Calculations on Fe$_{3}$Co$_{3}$Pt$_{2}$Ni$_{2}$ (space group P4mm) with DFT (PBEsol) yield a volume per atom of 12 Å^3/atom.
With DD-r2SCANH, we obtain for a titanium atom occupying a magnesium lattice site in MgSiO$_{3}$ post-perovskite (space group Cmcm) (1 of 10 replaced) a computed occupied-unoccupied gap of 4.696 eV, a net spin magnetisation per cell of 2 μB and a largest atomic spin magnetic moment of 1.462 μB.
With HSE06 hybrid DFT, we obtain for a lithium atom occupying a copper lattice site in SrCuGe (space group P4/nmm) (1 of 8 replaced) a mean density of states in a window of roughly ±0.4 eV centred on E$_{F}$ of 0.406 states/eV per atom.
With OFR2, we obtain for a chlorine atom occupying a carbon lattice site (next to 3 Al and 3 Zr) in Al$_{4}$Zr$_{2}$C$_{5}$ (space group R$\bar{3}$m) (1 of 20 replaced) (remark: doubtful: it includes the strain energy of another functional's geometry) a ΔE$_{sub}$ of 0.0 eV.
With DFT (PBEsol), we obtain for the (010) surface of ThZrTiO6 (space group Cm) (7.8 Å film) a surface formation energy of 1.0 J m⁻².
With r2SCAN+rVV10, we obtain for a lead atom occupying a bismuth lattice site in BiCrS$_{3}$ (space group P$\bar{1}$) (1 of 6 replaced) (remark: doubtful: the moment doesn't fit the electron count, so bands are partly filled on this k-mesh) a net spin magnetisation per cell of 17.33 μB and a largest atomic spin magnetic moment of 2.942 μB.
Calculations on a neutral scandium vacancy (site 1 of 3) in Sc$_{2}$S$_{3}$ (space group R$\bar{3}$) (in the sulfur-rich limit, using a cell of 30 atoms) with r2SCAN meta-GGA (remark: doubtful: a missing or small moment may come from starting with too little spin, or none) yield a defect formation energy of 3.7 eV.
With r2SCAN meta-GGA, we obtain for a neutral Sc interstitial in Ca2ScAg3 (space group P4/mmm) (24-atom cell) a maximum displacement of a host atom from its unrelaxed position of 1.258 Å.
With HSE12s, we obtain for a hafnium atom occupying a copper lattice site in Ba$_{2}$CuO$_{3}$ (space group Immm) (1 of 5 replaced) (remark: doubtful: the cell isn't fully relaxed) a mean density of states in a window of roughly ±0.4 eV centred on E$_{F}$ of 0.000 states/eV per atom.
Calculations on a gallium atom occupying a cadmium lattice site (site 1 of 6) in Cd$_{6}$ZnS$_{2}$Se$_{5}$ (space group R3m) (1 of 24 replaced) with DFT-LDA (remark: doubtful: it includes the strain energy of another functional's geometry) yield a ΔE$_{sub}$ of 0.5 eV.
Calculations on Al$_{2}$GeO$_{5}$(001) (space group Cmcm) (4.7 Å slab) with WC yield a valence band maximum below the vacuum level of 5.7 eV.
With PET-OMAD-S (machine-learned potential), we obtain for Sr2AlTe4 (space group P21/m) a Θ$_{D}$ (elastic) of 179.0 K.
Calculations on Cu$_{2}$Pt$_{3}$Ag$_{4}$ (space group Imm2) with MACE-MPA-0 (machine-learned potential) yield a compression modulus of 129 GPa.
With DFT (PBEsol), we obtain for SrCo2Ga2 (space group P4/nmm) a formation energy from the elements of -0.2 eV/atom.
Calculations on CsScS$_{2}$(11$\bar{2}$0) (space group P6$_{3}$/mmc) (9.6 Å slab) with HSE06 hybrid DFT yield an EA of 1.6 eV.
Calculations on ordered SnS$_{0.2}$Se$_{0.8}$(100) (space group C2/m) (6.0 Å slab) with r2SCAN meta-GGA yield a computed direct band gap of 0.946 eV.
With DFT (PBEsol), we obtain for a neutral Sb-on-Pd antisite in ZrPd2Sb (space group P63/mmc) (32-atom cell, from the pure elements) a defect formation energy of 2.2 eV.
With r2SCANh, we obtain for a neutral Sc vacancy (site 1 of 2) in Y4Sc3InN8 (space group P2/m) (32-atom cell) a computed max. energy gap near E$_{F}$ of 0.848 eV, a computed occupied-unoccupied gap of 0.000 eV, a net spin magnetisation per cell of 3 μB and a largest atomic spin magnetic moment of 0.417 μB.
Calculations on an aluminum atom occupying a boron lattice site in Fe$_{5}$B$_{2}$Si (space group I4/mcm) (1 of 8 replaced) with r2SCAN+rVV10 yield a mean density of states in a window of roughly ±0.4 eV centred on E$_{F}$ of 0.539 states/eV per atom, a spin polarization around the Fermi energy of -44.33 % and a largest atomic spin magnetic moment of 2.607 μB.
Calculations on Ni$_{8}$In(100) (space group I4/mmm) (7.6 Å slab) with BEEF-vdW (remark: doubtful: it includes the strain energy of another functional's geometry) yield a surface formation energy of 2.2 J m⁻².
Calculations on MnFe$_{2}$Ni$_{2}$(0001) (space group R$\bar{3}$m) (12.0 Å slab) with HSE06 hybrid DFT (remark: doubtful: the cells may be in different spin or electronic states, so their differences needn't come from the stated change) yield a mean density of states in a window of roughly ±0.2 eV centred on E$_{F}$ of 0.201 states/eV per atom and a spin polarization around the Fermi energy of -3.96 %.
With HSE06 hybrid DFT, we obtain for a freestanding sheet of Ge$_{2}$ZrF$_{8}$ (space group C2/m) (2 monolayers) a valence band maximum below the vacuum level of 7.8 eV.
Calculations on ordered Mg$_{0.2}$Cd$_{0.4}$Hg$_{0.4}$S(100) (space group I$\bar{4}$m2) (6.2 Å slab) with DFT (PBEsol) yield a surface formation energy of 0.4 J m⁻².
With HSEsol, we obtain for the neutral sulfur self-interstitial in MgY$_{2}$S$_{4}$ (space group Cmc2$_{1}$) (42-atom supercell) a computed max. energy gap near E$_{F}$ of 2.242 eV and a computed occupied-unoccupied gap of 2.242 eV. Experiment gives undoped MgY2S4 (monoclinic) a band gap of 2.38 eV.
Calculations on FePt2Ni6 (space group C2/m) with DFT-LDA yield a mean density of states in a window of roughly ±0.2 eV centred on E$_{F}$ of 1.270 states/eV per atom, a spin polarization around the Fermi energy of -49.99 % and a largest atomic spin magnetic moment of 2.754 μB.
With DFT (PBEsol), we obtain for the (11-20) surface of SrCoNi2 (space group R-3m) (6.0 Å film) a workfunction of 3.6 eV.
With GW (G₀W₀@HSE06), we obtain for a calcium atom occupying a strontium lattice site in rock salt SrO (space group Fm$\bar{3}$m) (1 of 16 replaced) a computed max. energy gap near E$_{F}$ of 5.345 eV and a computed occupied-unoccupied gap of 5.345 eV. In the lab, undoped SrO (Fm-3m) shows a band gap of 5.7 eV.
Calculations on a selenium atom occupying a nitrogen lattice site in MAX-phase Zr$_{2}$InN (1 of 8 replaced) with MS0 yield a mean density of states in a window of roughly ±0.4 eV centred on E$_{F}$ of 0.411 states/eV per atom.
Calculations on Sc$_{2}$BiO$_{2}$ (space group I4/mmm) with MS-B86bl yield a mean density of states in a window of roughly ±0.2 eV centred on E$_{F}$ of 0.109 states/eV per atom.
With DFT (PBEsol), we obtain for an iodine atom occupying a tellurium lattice site (5-fold site) in La$_{4}$Te$_{7}$ (space group Cmm2) (1 of 21 replaced) a mean density of states in a window of roughly ±0.4 eV centred on E$_{F}$ of 0.190 states/eV per atom.
With vdW-DF3-opt2, we obtain for Pd$_{2}$CuIn$_{4}$(10$\bar{1}$1) (space group R$\bar{3}$m) (10.9 Å slab) a workfunction of 4.2 eV.
Calculations on Ba$_{4}$Ga$_{8}$PSe$_{15}$ (space group P2) with HISS (remark: doubtful) yield a computed max. energy gap near E$_{F}$ of 1.413 eV.